r2SCAN+rVV10 gives SmSI in No. 166 a root-mean-square displacement of Sm along one axis at 298 K of 0.111 Å, a root-mean-square displacement of S along one axis at 298 K of 0.113 Å and a root-mean-square displacement of I along one axis at 298 K of 0.130 Å.
r2SCAN+rVV10 predicts that TaTe4 (tantalum tetratelluride) in No. 130 has a root-mean-square displacement of Ta along one axis at 298 K of 0.082 Å and a root-mean-square displacement of Te along one axis at 298 K of 0.095 Å.
r²SCAN gives Sm2(CN2)3 in C2/m a root-mean-square displacement of Sm along one axis at 298 K of 0.073 Å, a root-mean-square displacement of C along one axis at 298 K of 0.086 Å and a root-mean-square displacement of N along one axis at 298 K of 0.098 Å.
r2SCAN+rVV10 predicts that Cs3Nb2Br9 in No. 194 has a root-mean-square displacement of Cs along one axis at 298 K of 0.165 Å, a root-mean-square displacement of Nb along one axis at 298 K of 0.119 Å and a root-mean-square displacement of Br along one axis at 298 K of 0.151 Å.
r2SCAN+U gives FeGeF6 in No. 2 a root-mean-square displacement of Fe along one axis at 298 K of 0.094 Å, a root-mean-square displacement of Ge along one axis at 298 K of 0.086 Å and a root-mean-square displacement of F along one axis at 298 K of 0.121 Å.
r²SCAN gives LuMoO4Cl in No. 2 a root-mean-square displacement of Lu along one axis at 298 K of 0.083 Å, a root-mean-square displacement of Mo along one axis at 298 K of 0.081 Å, a root-mean-square displacement of O along one axis at 298 K of 0.116 Å and a root-mean-square displacement of Cl along one axis at 298 K of 0.123 Å.
r²SCAN predicts that Ca(HSeO3)2·H2O in No. 2 has a root-mean-square displacement of Ca along one axis at 298 K of 0.098 Å, a root-mean-square displacement of H along one axis at 298 K of 0.178 Å, a root-mean-square displacement of Se along one axis at 298 K of 0.105 Å and a root-mean-square displacement of O along one axis at 298 K of 0.132 Å.
r2SCAN+rVV10 gives RbAu3S2 in No. 164 a root-mean-square displacement of Rb along one axis at 298 K of 0.198 Å, a root-mean-square displacement of Au along one axis at 298 K of 0.170 Å and a root-mean-square displacement of S along one axis at 298 K of 0.173 Å.
r²SCAN gives CrB-type ScSi in Cmcm a root-mean-square displacement of Sc along one axis at 298 K of 0.071 Å and a root-mean-square displacement of Si along one axis at 298 K of 0.072 Å.
r²SCAN gives BaSi6ON8 in No. 44 a root-mean-square displacement of Ba along one axis at 298 K of 0.105 Å, a root-mean-square displacement of Si along one axis at 298 K of 0.053 Å, a root-mean-square displacement of O along one axis at 298 K of 0.079 Å and a root-mean-square displacement of N along one axis at 298 K of 0.069 Å.
r2SCAN+rVV10 predicts that Ag5In2Cl12 in No. 12 has a root-mean-square displacement of Ag along one axis at 298 K of 0.192 Å, a root-mean-square displacement of In along one axis at 298 K of 0.145 Å and a root-mean-square displacement of Cl along one axis at 298 K of 0.167 Å.
r²SCAN gives NaNd2RuO6 in P21/c a root-mean-square displacement of Na along one axis at 298 K of 0.085 Å, a root-mean-square displacement of Nd along one axis at 298 K of 0.075 Å, a root-mean-square displacement of Ru along one axis at 298 K of 0.060 Å and a root-mean-square displacement of O along one axis at 298 K of 0.086 Å.
r²SCAN predicts that Cu3MoS4 in No. 215 has a root-mean-square displacement of Cu along one axis at 298 K of 0.130 Å, a root-mean-square displacement of Mo along one axis at 298 K of 0.090 Å and a root-mean-square displacement of S along one axis at 298 K of 0.107 Å.
r2SCAN+rVV10 gives Cs2Ba3Cu2Sb2S10 in C2/m a root-mean-square displacement of Cs along one axis at 298 K of 0.131 Å, a root-mean-square displacement of Ba along one axis at 298 K of 0.126 Å, a root-mean-square displacement of Cu along one axis at 298 K of 0.140 Å, a root-mean-square displacement of Sb along one axis at 298 K of 0.109 Å and a root-mean-square displacement of S along one axis at 298 K of 0.128 Å.
r²SCAN gives CaTaF7 (calcium heptafluorotantalate) in No. 11 a root-mean-square displacement of Ca along one axis at 298 K of 0.106 Å, a root-mean-square displacement of Ta along one axis at 298 K of 0.083 Å and a root-mean-square displacement of F along one axis at 298 K of 0.124 Å.
r²SCAN predicts that VSbO4 (vanadium antimonate) in No. 14 has a root-mean-square displacement of V along one axis at 298 K of 0.056 Å, a root-mean-square displacement of Sb along one axis at 298 K of 0.049 Å and a root-mean-square displacement of O along one axis at 298 K of 0.070 Å.
r2SCAN+U gives RbAg2FeV2O8 in No. 147 a root-mean-square displacement of Rb along one axis at 298 K of 0.120 Å, a root-mean-square displacement of Ag along one axis at 298 K of 0.119 Å, a root-mean-square displacement of Fe along one axis at 298 K of 0.080 Å, a root-mean-square displacement of V along one axis at 298 K of 0.076 Å and a root-mean-square displacement of O along one axis at 298 K of 0.108 Å.
r2SCAN+rVV10 predicts that chalcopyrite MgGeSb2 has a root-mean-square displacement of Mg along one axis at 298 K of 0.142 Å, a root-mean-square displacement of Ge along one axis at 298 K of 0.117 Å and a root-mean-square displacement of Sb along one axis at 298 K of 0.122 Å.
r²SCAN predicts that Sr7CaPt2O12 in No. 155 has a root-mean-square displacement of Sr along one axis at 298 K of 0.077 Å, a root-mean-square displacement of Ca along one axis at 298 K of 0.075 Å, a root-mean-square displacement of Pt along one axis at 298 K of 0.056 Å and a root-mean-square displacement of O along one axis at 298 K of 0.083 Å.
r²SCAN predicts that K2PtS2 in No. 71 has a root-mean-square displacement of K along one axis at 298 K of 0.135 Å, a root-mean-square displacement of Pt along one axis at 298 K of 0.091 Å and a root-mean-square displacement of S along one axis at 298 K of 0.107 Å.
r²SCAN gives Mn4Al3 in No. 12 a root-mean-square displacement of Mn along one axis at 298 K of 0.080 Å and a root-mean-square displacement of Al along one axis at 298 K of 0.082 Å.
r²SCAN gives double perovskite strontium magnesium molybdate in No. 14 a root-mean-square displacement of Sr along one axis at 298 K of 0.089 Å, a root-mean-square displacement of Mg along one axis at 298 K of 0.068 Å, a root-mean-square displacement of Mo along one axis at 298 K of 0.059 Å and a root-mean-square displacement of O along one axis at 298 K of 0.095 Å.
r²SCAN predicts that AgScW2O8 in C2/c has a root-mean-square displacement of Ag along one axis at 298 K of 0.103 Å, a root-mean-square displacement of Sc along one axis at 298 K of 0.079 Å, a root-mean-square displacement of W along one axis at 298 K of 0.071 Å and a root-mean-square displacement of O along one axis at 298 K of 0.091 Å.
r2SCAN+U+rVV10 gives Co3TeO8 in No. 166 a root-mean-square displacement of Co along one axis at 298 K of 0.069 Å, a root-mean-square displacement of Te along one axis at 298 K of 0.070 Å and a root-mean-square displacement of O along one axis at 298 K of 0.080 Å.